Calculated properties

Calculations on MnPtGa (P-62m) with r²SCAN yield a Re εr at 633 nm wavelength of 3.8 and an imaginary part of the dielectric function at 633 nm of 16.

Calculations on Ti₅Al₂Sn (I4/mmm, #139) with r²SCAN yield a Fermi-level DOS including spin-orbit effects of 0.71 per eV per atom.

Calculations on Sn2TeSe (Pmc21) with r²SCAN+rVV10 shifted to the HSE06 gap yield a na(589 nm) of 6.03, a b-axis refractive index at 589 nm of 6.25 and a refractive index at 589 nm for light polarized along c of 5.04.

With r²SCAN, we obtain for Rb₃TlO₃ (C2/m, #12) a number of 2p electrons per oxygen atom in filled states of 5.1 and a barycentre of the filled part of the O 2p band referenced to the valence band edge Ev of -0.75 eV.

With r²SCAN, we obtain for Mg2PtAu4 (I4/mmm) a shear modulus μ of 45.7 GPa, a modulus of elasticity in tension of 122 GPa, a Poisson's ratio of 0.34, a density ρ of 13.5 g/cc, an incompressibility K of 124 GPa and an elastic anisotropy (universal index) of 0.60.

With r²SCAN+rVV10, we obtain for Ba₃Ce₂ThBi₆ (C2/m, #12) a mean Bader effective charge QB of Ba of 1.28 e, a mean Bader effective charge QB of Ce of 1.50 e, a mean Bader effective charge QB of Th of 1.77 e and a mean Bader effective charge QB of Bi of -1.44 e.

Calculations on CaFeNiGe₂ (I4̄m2, #119) with r²SCAN yield a principal component of the electric field gradient at the calcium site of -1.03 ×10²¹ V/m², a Ca-site field-gradient asymmetry parameter of 0.00, a magnitude of CQ(Ca) of 1.02 MHz, a highest nuclear quadrupole resonance frequency of calcium of 0.218 MHz, a principal component of the electric field gradient at the iron site of -2.07 ×10²¹ V/m² and a Fe-site field-gradient asymmetry parameter of 0.00.

With r²SCAN, we obtain for Hf₂Ni₉Ge (P4/mmm, #123) a number of 4p electrons per germanium atom in filled states of 3.1 and an EF-referenced center of mass of the occupied Ge 4p partial DOS of -5.05 eV.

Calculations on CuAuSb (F4̄3m, #216) with r²SCAN yield a number of 3d electrons per copper atom in filled states of 9.7, an EF-referenced center of mass of the occupied Cu 3d partial DOS of -3.40 eV, a number of 5d electrons per gold atom in filled states of 9.7, an EF-referenced center of mass of the occupied Au 5d partial DOS of -4.65 eV, a number of 5s electrons per antimony atom in filled states of 1.8 and an EF-referenced center of mass of the occupied Sb 5s partial DOS of -9.60 eV.

With r²SCAN, we obtain for Ba₂Ag₂ZnO₂Se₂ (Cmce, #64) an elastic modulus c11 of 75.2 GPa, an elastic modulus c12 of 36.6 GPa, an elastic modulus c13 of 36.6 GPa, an elastic modulus c22 of 115 GPa, an elastic modulus c23 of 32.2 GPa and an elastic modulus c33 of 115 GPa.

Calculations on La2PtIn8 (P4/mmm) with r²SCAN yield a shear modulus μ of 34.1 GPa, a modulus of elasticity in tension of 87.0 GPa, a Poisson's ratio of 0.28, a density ρ of 8.24 g/cc, an incompressibility K of 64.7 GPa and an elastic anisotropy (universal index) of 0.03.

With r²SCAN, we obtain for Ba₆RhCuAu₂ (R3, #146) a principal component of the electric field gradient at the rhodium site of -0.02 ×10²¹ V/m², a principal component of the electric field gradient at the copper site of -0.29 ×10²¹ V/m², a Cu-site field-gradient asymmetry parameter of 0.00, a magnitude of CQ(Cu) of 1.54 MHz and a highest nuclear quadrupole resonance frequency of copper of 0.772 MHz.

With r²SCAN+rVV10, we obtain for FrAuI₃ (I4/mmm, #139) a calculated lowest direct bandgap of 0.62 eV, a calculated electronic band gap Eg with SOC included of 0.55 eV and a calculated direct gap Eg,dir with spin-orbit coupling included of 0.57 eV.

Calculations on PuRh₃B₂ (P6/mmm, #191) with r²SCAN yield a largest sphere-integrated spin magnetisation of 4.98 Bohr magnetons.

Calculations on La₅NiRe₃O₁₆ (P1̄, #2) with r²SCAN+U yield a number of 5d electrons per lanthanum atom in filled states of 1.1, a barycentre of the filled part of the La 5d band referenced to the valence band edge Ev of -5.04 eV, a number of 4f electrons per lanthanum atom in filled states of 0.2, a barycentre of the filled part of the La 4f band referenced to the valence band edge Ev of -3.96 eV, a number of 3d electrons per nickel atom in filled states of 8.2 and a barycentre of the filled part of the Ni 3d band referenced to the valence band edge Ev of -4.58 eV.

With r²SCAN, we obtain for La₄Fe₃In₁₆ (P4/mmm, #123) a principal component of the electric field gradient at the lanthanum site of -2.46 ×10²¹ V/m², a La-site field-gradient asymmetry parameter of 0.95, a magnitude of CQ(La) of 12.3 MHz and a highest nuclear quadrupole resonance frequency of lanthanum of 2.37 MHz.

Calculations on TeS (P2₁2₁2₁, #19) with r²SCAN+rVV10 yield a mean Bader effective charge QB of Te of 0.58 e and a mean Bader effective charge QB of S of -0.58 e.

With r²SCAN, we obtain for Sc₄Ru₂PdSn (R3̄m, #166) a spectral reflectance R(λ) at 450 nm of 41 %, a spectral reflectance R(λ) at 550 nm of 42 %, a spectral reflectance R(λ) at 633 nm of 40 % and a spectral reflectance R(λ) at 650 nm of 41 %.

With r²SCAN, we obtain for Ni2MnGe (Cmcm) a shortest Ni–Ge bond length of 2.34 Å and a shortest Ni–Mn bond length of 2.58 Å.

Calculations on CaYPdPt (Amm2, #38) with r²SCAN yield a density of states at the Fermi energy of 0.42 per eV per atom.

With r²SCAN, we obtain for ZrPd₁₄Au (P4/mmm, #123) a Zr 4d partial density of states at the Fermi level per eV per Zr atom of 0.14, a Pd 4d partial density of states at the Fermi level per eV per Pd atom of 1.11 and an Au 5d partial density of states at the Fermi level per eV per Au atom of 0.18.

Calculations on La2CF (R-3m) with r²SCAN yield a bulk modulus B0 of 80 GPa.

Calculations on Na₄FeH₆ (P4/mnc, #128) with HSE yield a calculated lowest direct bandgap of 3.35 eV and a calculated electronic band gap Eg with SOC included of 3.31 eV.

With r²SCAN, we obtain for Y2MnNi3P4 (P-4m2) a number of 4d electrons per yttrium atom in filled states of 2.3, a number of 3d electrons per manganese atom in filled states of 5.8, an EF-referenced center of mass of the occupied Mn 3d partial DOS of -2.83 eV, a number of 3d electrons per nickel atom in filled states of 8.9, an EF-referenced center of mass of the occupied Ni 3d partial DOS of -2.75 eV and a number of 3p electrons per phosphorus atom in filled states of 3.8.

Calculations on Ti₆ZnBi (P6̄m2, #187) with r²SCAN yield a spectral reflectance R(λ) at 450 nm of 47 %, a spectral reflectance R(λ) at 550 nm of 54 %, a spectral reflectance R(λ) at 633 nm of 56 % and a spectral reflectance R(λ) at 650 nm of 56 %.

Calculations on KLiTiTe₃ (P2₁/m, #11) with r²SCAN+rVV10 yield an E(VB) − E(VB−1) of 0.11 eV.

With r²SCAN, we obtain for Sc6ReO12 (R-3) an elastic modulus c11 of 258 GPa, an elastic modulus c12 of 149 GPa, an elastic modulus c13 of 120 GPa, an elastic modulus c33 of 317 GPa, an elastic modulus c44 of 97.9 GPa and an elastic modulus c14 of -21.7 GPa.

Calculations on Y₆Ga₂Al (P6̄2m, #189) with r²SCAN yield a number of 4d electrons per yttrium atom in filled states of 2.0, an EF-referenced center of mass of the occupied Y 4d partial DOS of -1.19 eV, a number of 4s electrons per gallium atom in filled states of 1.2, an EF-referenced center of mass of the occupied Ga 4s partial DOS of -5.89 eV, a number of 4p electrons per gallium atom in filled states of 2.6 and an EF-referenced center of mass of the occupied Ga 4p partial DOS of -1.25 eV.

Calculations on Pb₃Ho₂Sn₃S₁₂ (Pmc2₁, #26) with r²SCAN yield a mean Bader effective charge QB of Pb of 1.15 e, a mean Bader effective charge QB of Ho of 1.98 e, a mean Bader effective charge QB of Sn of 1.68 e and a mean Bader effective charge QB of S of -1.04 e.

With r²SCAN, we obtain for Mg₂Au₃Al₂ (C2/m, #12) a plasma frequency of 6.93 eV, a Fermi-surface rms average of vF of 10.2 ×10⁵ m/s, a product of electrical resistivity ρ and carrier mean free path λ of 11.0 ×10⁻¹⁶ Ω m², a minimum unscreened plasma frequency of 6.80 eV, a maximum Drude plasma frequency of 7.19 eV and a ρ0λ along the best axis of 10.2 ×10⁻¹⁶ Ω m².

Calculations on LiInSnF₆ (P3̄1c, #163) with r²SCAN yield an energy above the ground-state hull of 57 meV atom⁻¹, an atomization energy per atom of 4.10 eV atom⁻¹, a density ρ of 4.57 g/cc and an energy of formation including the spin-orbit interaction of -2.707 eV atom⁻¹.

With r²SCAN+rVV10, we obtain for CaC₂S₂O₆F₆ (R3̄, #148) an E(VB) − E(VB−1) of 0.01 eV.